Simulation summary

| Formula | Symmetry | Case | Theory | Remark | Result |
|---|---|---|---|---|---|
| CuGa₆Sb₇Te₈Cl₂₄ | P1̄ | - | HSE06 | - | calculated band gap 1.96 eV |
| La2MgPd4Sb3 | P-4m2 | - | r²SCAN | - | quadrupole coupling size (Mg) 0.539 MHz; highest NQR line (Mg) 0.162 MHz |
| Rb₂ZrTe₃O₁₂ | R3̄m | - | r²SCAN | - | hole mass (in the ab plane) 6.1 m_e; hole mass (along c) 1.4 m_e |
| La₃Ag₄Sn₂Ge₂ | Immm | - | r²SCAN | - | electrons per atom (filled shells, La 5d) 2.1; band centre from the Fermi level (filled shells, La 5d) -2.20 eV; electrons per atom (filled shells, La 4f) 0.2; band centre from the Fermi level (filled shells, La 4f) -1.64 eV; electrons per atom (filled shells, Ag 4d) 9.8; band centre from the Fermi level (filled shells, Ag 4d) -5.07 eV |
| Mg₂ScHf₃N₆ | C2/m | - | r²SCAN | metallic, and in good metals electrons carry most of the heat | bulk over shear modulus 1.32; longitudinal sound speed 7.03 km/s; transverse sound speed 4.32 km/s; mean sound speed 4.77 km/s; Debye temperature 633 K; minimum lattice thermal conductivity 1.7 W/(m K) |
| Au₂SnTe₃ | Imm2 | - | r2SCAN+rVV10 | - | elastic constant (C44) 21.5 GPa; elastic constant (C55) 18.8 GPa; elastic constant (C66) 9.0 GPa |
| Zr₆InSb₂ | P6̄2m | - | r²SCAN | - | states at the Fermi level 0.32 per eV per atom |
| Rb₂CeBr₄F₂ | C2/m | - | r2SCAN+rVV10 | - | distance to the next valence band 0.23 eV |
| Na2Tb2ZrSe6 | C2/m | - | HSE06 | 4f levels left out | calculated band gap 2.05 eV |
| K₂NaTlP₂ | Ibam | - | r2SCAN+rVV10 | - | electron density of states mass 1.1 m_e; effective density of conduction states at 300 K 3.1e+19 per cm³; distance to the next conduction band 0.13 eV; hole mass 1.1 m_e; hole density of states mass 2.2 m_e; effective density of valence states at 300 K 8.1e+19 per cm³ |
| CdIn₂GeAs₄ | I4̄2m | - | GW (G0W0@HSE06) | - | calculated least direct gap 0.55 eV; quasiparticle weight at valence top 0.75; quasiparticle weight at conduction bottom 0.77; calculated band gap with spin-orbit coupling 0.48 eV; calculated least direct gap with spin-orbit coupling 0.48 eV |
| LaCuSb | P6₃/mmc | - | r²SCAN | - | bulk modulus 71 GPa |
| C₁₃H₁₄N₂O₃S | P1̄ | - | r2SCAN+rVV10 | - | electrons per atom (filled shells, C 2p) 2.6; band centre from the valence band top (filled shells, C 2p) -5.26 eV; electrons per atom (filled shells, H 1s) 0.6; band centre from the valence band top (filled shells, H 1s) -5.96 eV; electrons per atom (filled shells, O 2p) 4.5; band centre from the valence band top (filled shells, O 2p) -4.59 eV |
| C₄H₁₄Br₄N₂Pb | P1̄ | - | r2SCAN+rVV10 | - | bulk modulus 19 GPa |
| VNi₉In₂ | P4/mmm | - | r²SCAN | - | bulk modulus 193 GPa |
| YMn₂B₆ | Immm | - | r²SCAN | - | volume 9.1 Å³ per atom |
| Hf₂Al₃ | Fdd2 | - | r²SCAN | - | interband ε2 (0.5 eV) 46; interband ε2 (0.75 eV) 24; interband ε2 (1 eV) 28; interband ε2 (1.25 eV) 25; interband ε2 (1.5 eV) 26; interband ε2 (2 eV) 23 |
| LaFe₅Al₇ | Imm2 | - | r²SCAN | - | formation energy -0.30 eV per atom |
| Ti₂RuPdSb₂ | I4̄2d | Sb-121 Moessbauer spectrometry | r²SCAN | - | isomer shift against InSb (Sb) 2.51 mm/s; quadrupole coupling (Sb) 2.33 mm/s; field gradient Vzz (Sb) -5.30 ×10²¹ V/m²; field gradient's asymmetry (Sb) 0.85 |
| Th(SO₄)(OH)₂ | Pnma | - | r²SCAN | - | elastic constant (C44) 41.7 GPa; elastic constant (C55) 36.0 GPa; elastic constant (C66) 21.1 GPa |
| C₁₂H₁₃FO₄ | P2₁ | - | r2SCAN+rVV10 | - | distance to the next valence band 0.00 eV |
| C8H11BF4N6O2 | P-1 | - | r2SCAN+rVV10 | - | field gradient Vzz (B) 0.161 ×10²¹ V/m²; field gradient's asymmetry (B) 0.82; quadrupole coupling size (B) 0.158 MHz; highest NQR line (B) 0.087 MHz |
| Rb2Yb2BiP | P4mm | - | r2SCAN+rVV10 shifted to the HSE06 gap | - | refractive index at long wavelengths 2.69; electronic permittivity 7.24; refractive index at 589 nm 2.55; birefringence at long wavelengths 0.100; birefringence at 589 nm 0.155; onset of direct absorption at 1 per μm 1.39 eV |
| TiTa₆Rh | Amm2 | - | r²SCAN | - | volume 17.2 Å³ per atom |
| ordered SrRh₂Sn₁.₅Ge₀.₅ | P4̄m2 | - | HSE06 | - | calculated band gap 0.00 eV |
| hafnium indium carbide | R3m | - | r²SCAN | - | permittivity at 633 nm (ε1) 4.5; permittivity at 633 nm (ε2) 15 |
| La4IrO7 | C2/m | - | HSE06 | - | calculated gap of one spin 2.87 eV |
| ordered Hf₀.₅Zr₀.₅Zn₂ | F4̄3m | - | r²SCAN | - | elastic constant (C11) 213 GPa; elastic constant (C12) 70.2 GPa; elastic constant (C44) 76.9 GPa |
| Na₃CrV₃S₈ | R3m | - | HSE06 | - | calculated band gap 0.91 eV |
| Ni₄Cu₄Zn | I4/mmm | - | r²SCAN | metallic, and in good metals electrons carry most of the heat | bulk over shear modulus 2.44; longitudinal sound speed 5.54 km/s; transverse sound speed 2.85 km/s; mean sound speed 3.19 km/s; Debye temperature 426 K; minimum lattice thermal conductivity 1.3 W/(m K) |
| CoSeCl | P2₁/m | - | r2SCAN+rVV10 | - | volume 18.9 Å³ per atom |
| Na₂CaCdSb₂ | Pmc2₁ | - | HSE06 | - | calculated least direct gap 1.02 eV; calculated band gap with spin-orbit coupling 0.79 eV; calculated least direct gap with spin-orbit coupling 0.79 eV |